At the r2SCAN+rVV10 level, a slab model of the tetragonal ZrO2 (101) surface (P42/nmc, free-standing, 5 cation layers) (indexed on a 3.6 × 3.6 × 5.2 Å cell, at +1.5% biaxial strain, bare) (remark: this method missed its lab check; it may have no barrier to the lower form; only metastable) shows a change from the bulk in the spacing between cation layers 1 and 2 (counted from the surface, mean of both faces) of -1.1 % and a change from the bulk in the spacing between cation layers 2 and 3 (counted from the surface, mean of both faces) of -0.1 %.